Calculated properties

| Crystal | Symmetry | Case | Theory | Remark | Result |
|---|---|---|---|---|---|
| a-InGaZnO4 | - | Ga atom (bonded to 4 O; 3.72 Å from the defect) at an O vacancy holding one H (charge +1; as H on metal; the missing O was bonded to 2 Ga and 2 Zn; nearest metals Zn at 1.7 Å, Ga at 1.7 Å, Ga at 2.3 Å, Zn at 2.6 Å and Zn at 3.6 Å) | r2SCAN | such values missed their lab check; a learned potential made the glass | quadrupole coupling C_Q of ⁷¹Ga -23.7 MHz; field-gradient asymmetry η 0.78 |
| ZrHfO4 | Pc | H(i)–C(O) complex, atomically ordered alloy, global-minimum geometry for each charge state q | HSE06 | not checked against measurements | lowest principal value of the elastic dipole (positive if it expands the crystal) (charge -1, Fermi level at the valence band top) 5.7 eV; middle principal value of the elastic dipole (positive if it expands the crystal) (charge -1, Fermi level at the valence band top) 10.0 eV; highest principal value of the elastic dipole (positive if it expands the crystal) (charge -1, Fermi level at the valence band top) 13.3 eV |
| Ti(CH3CH(CH3)OH)(CH3CH(CH3)O)2(NH) adsorbed on N/Ti-terminated TiN(100) | - | - | rev-vdW-DF2 | - | longest C-O bond length within the adsorbate 1.47 Å; Ti-N bond length within the adsorbate 1.81 Å |
| α-quartz SiO2 | P3221 | F(i)–As(Si) complex, charge +1, spin 1/2, about C1 symmetry, nucleus: Si with 4 O at 1.60 to 1.65 Å, 2.57 Å from the atom with the most spin | HSE06 | the isotropic part lacks core polarization | principal ²⁹Si hyperfine value (smallest in size) 12.3 MHz; principal ²⁹Si hyperfine value (middle in size) 14.4 MHz; principal ²⁹Si hyperfine value (largest in size) 14.8 MHz |
| TS for the homogeneous vapor-phase exchange of ligands that converts Rh(CH2CHCH2)3 and AlI3 into Rh(CH2CHCH2)2I and Al(CH2CHCH2)I2 | - | singlet pathway, elementary step 1 of 2 | ωB97X-D3(BJ) | - | Al-C distance (bond that the reaction forms) 2.06 Å; Al-C Mayer bond order (bond that the reaction forms) 0.79 |
| free-standing (101)-cut membrane of rutile-structured TiO2 (P42/mnm) comprising 6 cationic layers | - | 2×1 cell, with 1 × (O replaced by 2 F) on each face per 50 Å² cell | LDA on r2SCAN+rVV10 geometries | not checked against measurements | surface energy (mean of both faces, relative to the crystal and free HF and H2O at 0 K) 0.68 J/m2; energy change from the bare film (per O replaced by 2 F, taking up HF and giving off H2O, negative if favorable) -2.140 eV; magnitude of the difference between its faces' vacuum levels 0.01 eV |
| electron-induced dipolar dissociation of gaseous LaCl3(PH3) into Cl⁻ and LaCl2(PH3)⁺ | - | - | r2SCAN-D4//ωB97X-D3(BJ) | not checked against measurements | thermochemical threshold energy at 0 K 7.16 eV |
| t-HfO2:Ca (P42/nmc) with 3.12% Ca on the cation sublattice and 1.56% charge-compensating V_O on the O sublattice | - | -1% biaxial strain relative to the polar phase's (001) plane, lowest-energy orientation for this phase, one Hf31CaO63 SQS cell | r2SCAN+rVV10 | not checked against measurements | shortest edge of the pseudocubic cell 4.971 Å; middle edge of the pseudocubic cell 5.080 Å; longest edge of the pseudocubic cell 5.183 Å |
| isolated system of one neutral technetium atom and one neutral thallium atom | - | lowest unrestricted SCF solution located | scalar-relativistic r2SCAN | - | expectation value of S² (0.9 Å apart) 0.00; expectation value of S² (1 Å apart) 0.00; expectation value of S² (1.1 Å apart) 2.01; expectation value of S² (1.2 Å apart) 0.00; expectation value of S² (1.3 Å apart) 0.00; expectation value of S² (1.4 Å apart) 0.00 |
| isolated system of one neutral silver atom and one neutral tellurium atom | - | lowest unrestricted SCF solution located | scalar-relativistic ωB97M-V | unlike r2SCAN's | net number of unpaired spins (0.35 Å apart) 1 |
| Pt(CH3)2(CO)2* + H* → Pt(CH3)(CO)2* + CH4* on the Si-terminated PtSi(011) surface (b < a < c) | - | - | r2SCAN+rVV10//rev-vdW-DF2 | the same calculation in rev-vdW-DF2 missed its lab check | activation barrier from the separately adsorbed reactants 1.23 eV |
| wz-AlN with O impurities on 6.25% of anion lattice sites, compensated by vacancies on 2.08% of cation lattice sites | - | Al47N45O3 cell, film with (0001) orientation at 0% equibiaxial strain | PBEsol | not checked against measurements | longitudinal sound speed along c at open circuit 10.60 km/s |